DFT results

Q: What does HSE06@PBE give for Hf$_{3}$ZrO$_{8}$ (I-42m, No. 121) (+2% biaxial strain parallel to (001))?
A: The theoretical smallest direct gap is 6.132 eV.

Q: What does HSE06 give for Cd$_{2}$Pb$_{3}$Sn$_{3}$S$_{8}$ (Pmm2, No. 25) (ε_[100] = +1%, uniaxial)?
A: The theoretical smallest direct gap is 0.218 eV.

Q: What does HSE06 give for dolomite CaMgC$_{2}$O$_{6}$ (R-3, No. 148) (ε_[11-20] = -0.8%, uniaxial)?
A: The theoretical smallest direct gap is 7.672 eV.

Task: estimate the HSE06 result for MgHg$_{2}$WN$_{4}$ (I-42m, No. 121).
Answer: theoretical smallest direct gap 2.036 eV

Q: What does HSE06 give for Mg$_{4}$CdSe$_{2}$Te$_{3}$ (R3m, No. 160)?
A: The theoretical smallest direct gap is 2.189 eV and the hole mass (harmonic mean over directions) is 0.495 m_e.

Task: estimate the PBE0 result for C$_{2}$H$_{4}$FNS (P-1, No. 2).
Answer: theoretical smallest direct gap 4.908 eV

Task: estimate the r²SCANh result for LuHBrI (P-3m1, No. 164).
Answer: theoretical smallest direct gap 4.440 eV

Task: estimate the LDA result for C$_{18}$H$_{22}$Al$_{2}$O$_{4}$Se$_{2}$ (P-1, No. 2) (under 1 GPa).
Answer: theoretical smallest direct gap 3.495 eV

Task: estimate the HSE06+D3(BJ) result for C12H8AuN5O3 (#5) (+0.75% (001) biaxial strain).
Answer: theoretical smallest direct gap 2.397 eV and hole mass (harmonic mean over directions) 1.528 m_e

Q: What does HSE06 give for Rb$_{2}$MgPo$_{2}$ (Ibam, No. 72)?
A: The theoretical smallest direct gap is 2.332 eV.

Task: estimate the GLLB-SC result for y-YPS (biaxially strained by +2% in the (001) plane, cell otherwise fixed).
Answer: theoretical smallest direct gap 9.112 eV

Q: What does HSE06+D3 give for C$_{10}$H$_{12}$N$_{2}$O$_{8}$S$_{2}$ (P-1, No. 2)?
A: The theoretical smallest direct gap is 5.208 eV.

Q: What does HSE06 give for InGa$_{3}$PSb$_{3}$ (Pmm2, No. 25) (remark: doubtful)?
A: The theoretical smallest direct gap is 0.290 eV.

Q: What does SCAN give for Na$_{2}$AgRhCl$_{6}$ (Fm-3m, No. 225)?
A: The theoretical smallest direct gap is 1.242 eV.

Task: estimate the AM05 result for 2H-copper aluminum dioxide (biaxially strained by +1.5% in the (10-10) plane, cell otherwise fixed).
Answer: theoretical smallest direct gap 2.412 eV

Task: estimate the sX-LDA result for Na$_{2}$AgTl$_{3}$S$_{6}$ (C2/m, No. 12).
Answer: theoretical smallest direct gap 0.913 eV